{"compound": "niobium ditelluride", "space_group": "P-3m1", "method": "r2SCAN+rVV10", "layer thickness between outermost nuclei [Å]": 3.65, "layer strain when freed [%]": -0.2, "layer spacing in the crystal [Å]": 6.90, "shortest contact between layers [Å]": 3.90}
{"compound": "PaHI2", "space_group": "R3m", "method": "r2SCAN+rVV10", "layer thickness between outermost nuclei [Å]": 4.48, "layer strain when freed [%]": 0.0, "layer spacing in the crystal [Å]": 7.95, "shortest contact between layers [Å]": 4.17}
{"compound": "TaSeS", "space_group": "R3m", "method": "r2SCAN+rVV10", "layer thickness between outermost nuclei [Å]": 3.21, "layer strain when freed [%]": 0.0, "layer spacing in the crystal [Å]": 6.30, "shortest contact between layers [Å]": 3.65}
{"compound": "Cs2LiAlP2", "space_group": "Ibam", "method": "r2SCAN+rVV10", "remark": "The free layer's ionisation energy lies outside the usual range, so it may be wrong", "layer thickness between outermost nuclei [Å]": 5.92, "layer spacing in the crystal [Å]": 8.24, "shortest contact between layers [Å]": 3.97}
{"compound": "PuSnBr6", "space_group": "C2/m", "method": "r2SCAN+rVV10", "layer thickness between outermost nuclei [Å]": 3.81, "layer spacing in the crystal [Å]": 5.75, "shortest contact between layers [Å]": 3.86}
{"compound": "Re2O5(SO4)2", "space_group": "Pbcm", "method": "r2SCAN+rVV10", "layer thickness between outermost nuclei [Å]": 7.08, "layer spacing in the crystal [Å]": 7.06, "shortest contact between layers [Å]": 2.74}
{"compound": "Ba2CuSi", "space_group": "R3m", "method": "r2SCAN+rVV10", "layer thickness between outermost nuclei [Å]": 4.17, "layer strain when freed [%]": 0.8, "layer spacing in the crystal [Å]": 8.79, "shortest contact between layers [Å]": 5.15}
{"compound": "PdCrTe4", "space_group": "P2/m", "method": "r2SCAN+rVV10", "layer thickness between outermost nuclei [Å]": 3.24, "layer spacing in the crystal [Å]": 5.56, "shortest contact between layers [Å]": 3.43}
{"compound": "lithium amidoborane", "space_group": "Pbca", "method": "r2SCAN+rVV10", "layer thickness between outermost nuclei [Å]": 6.08, "layer spacing in the crystal [Å]": 6.69, "shortest contact between layers [Å]": 2.20}
{"compound": "PdSe2", "space_group": "Pbca", "method": "r2SCAN+rVV10", "layer thickness between outermost nuclei [Å]": 1.52, "layer spacing in the crystal [Å]": 3.85, "shortest contact between layers [Å]": 3.27}
{"compound": "MnPdTe2", "space_group": "R3m", "method": "r2SCAN+rVV10", "layer thickness between outermost nuclei [Å]": 3.97, "layer strain when freed [%]": -0.6, "layer spacing in the crystal [Å]": 6.97, "shortest contact between layers [Å]": 3.87}
{"compound": "Ca2LaIr", "space_group": "Cmcm", "method": "r2SCAN+rVV10", "layer thickness between outermost nuclei [Å]": 4.35, "layer spacing in the crystal [Å]": 6.53, "shortest contact between layers [Å]": 4.08}
{"compound": "ordered Ba0.5Ca1.5Ni", "space_group": "C2/m", "method": "r2SCAN+rVV10", "layer thickness between outermost nuclei [Å]": 4.72, "layer spacing in the crystal [Å]": 7.38, "shortest contact between layers [Å]": 4.07}
{"compound": "cobalt(II) hexafluoroantimonate", "space_group": "P-1", "method": "r2SCAN+U+rVV10", "layer thickness between outermost nuclei [Å]": 7.34, "layer spacing in the crystal [Å]": 8.12, "shortest contact between layers [Å]": 2.82}
{"compound": "gallium(II) sulfide", "space_group": "R3m", "method": "r2SCAN+rVV10", "layer thickness between outermost nuclei [Å]": 4.58, "layer strain when freed [%]": 0.0, "layer spacing in the crystal [Å]": 7.76, "shortest contact between layers [Å]": 3.79}
{"compound": "CaLaNiSi", "space_group": "R3m", "method": "r2SCAN+rVV10", "layer thickness between outermost nuclei [Å]": 3.73, "layer strain when freed [%]": 0.9, "layer spacing in the crystal [Å]": 7.62, "shortest contact between layers [Å]": 4.40}
{"compound": "C9H6CoN6O2", "space_group": "C2/m", "method": "r2SCAN+rVV10", "layer thickness between outermost nuclei [Å]": 6.25, "layer spacing in the crystal [Å]": 6.32, "shortest contact between layers [Å]": 2.18}
{"compound": "CoPtTe4", "space_group": "C2/m", "method": "r2SCAN+rVV10", "layer thickness between outermost nuclei [Å]": 2.94, "layer strain when freed [%]": -4.2, "layer spacing in the crystal [Å]": 5.35, "shortest contact between layers [Å]": 3.46}
{"compound": "VPS4", "space_group": "C2/m", "method": "r2SCAN+rVV10", "layer thickness between outermost nuclei [Å]": 3.78, "layer spacing in the crystal [Å]": 6.22, "shortest contact between layers [Å]": 3.63}
{"compound": "tungsten diselenide", "space_group": "R3m", "method": "r2SCAN+rVV10", "layer thickness between outermost nuclei [Å]": 3.33, "layer strain when freed [%]": 0.0, "layer spacing in the crystal [Å]": 6.58, "shortest contact between layers [Å]": 3.77}
{"compound": "ordered Sn0.5Ge0.5S", "space_group": "P2_1/m", "method": "r2SCAN+rVV10", "layer thickness between outermost nuclei [Å]": 2.78, "layer spacing in the crystal [Å]": 5.46, "shortest contact between layers [Å]": 3.26}
{"compound": "Ge3AsP2", "space_group": "C2/m", "method": "r2SCAN+rVV10", "layer thickness between outermost nuclei [Å]": 4.88, "layer spacing in the crystal [Å]": 6.72, "shortest contact between layers [Å]": 3.47}
{"compound": "C12H13CdNO6S2", "space_group": "P2_1", "method": "r2SCAN+rVV10", "layer thickness between outermost nuclei [Å]": 14.58, "layer strain when freed [%]": 0.0, "layer spacing in the crystal [Å]": 14.25, "shortest contact between layers [Å]": 2.79}
{"compound": "TiGe2F8", "space_group": "C2/m", "method": "r2SCAN+U+rVV10", "layer thickness between outermost nuclei [Å]": 2.69, "layer spacing in the crystal [Å]": 4.86, "shortest contact between layers [Å]": 2.96}
{"compound": "ordered Ba1.5Ca0.5Pd", "space_group": "C2/m", "method": "r2SCAN+rVV10", "layer thickness between outermost nuclei [Å]": 3.89, "layer spacing in the crystal [Å]": 7.08, "shortest contact between layers [Å]": 4.52}
{"compound": "Cu3(SeO3)2Cl2", "space_group": "C2/m", "method": "r2SCAN+rVV10", "layer thickness between outermost nuclei [Å]": 5.42, "layer spacing in the crystal [Å]": 7.06, "shortest contact between layers [Å]": 3.34}
{"compound": "YPSe2S2", "space_group": "P-1", "method": "r2SCAN+rVV10", "layer thickness between outermost nuclei [Å]": 5.61, "layer spacing in the crystal [Å]": 7.02, "shortest contact between layers [Å]": 3.62}
{"compound": "Sr3ZnAl", "space_group": "Cmcm", "method": "r2SCAN+rVV10", "layer thickness between outermost nuclei [Å]": 7.58, "layer spacing in the crystal [Å]": 10.99, "shortest contact between layers [Å]": 4.40}
{"compound": "Sb2OS2", "space_group": "P-1", "method": "r2SCAN+rVV10", "layer thickness between outermost nuclei [Å]": 3.33, "layer spacing in the crystal [Å]": 5.36, "shortest contact between layers [Å]": 3.56}
{"compound": "Sr2NiGa", "space_group": "R3m", "method": "r2SCAN+rVV10", "layer thickness between outermost nuclei [Å]": 3.93, "layer strain when freed [%]": 1.8, "layer spacing in the crystal [Å]": 8.13, "shortest contact between layers [Å]": 4.65}
{"compound": "CeYC2Cl2", "space_group": "Cm", "method": "r2SCAN+rVV10", "layer thickness between outermost nuclei [Å]": 6.49, "layer spacing in the crystal [Å]": 9.36, "shortest contact between layers [Å]": 3.64}
{"compound": "AgTaNbS4", "space_group": "P3m1", "method": "r2SCAN+rVV10", "layer thickness between outermost nuclei [Å]": 10.37, "layer strain when freed [%]": 0.0, "layer spacing in the crystal [Å]": 13.40, "shortest contact between layers [Å]": 3.60}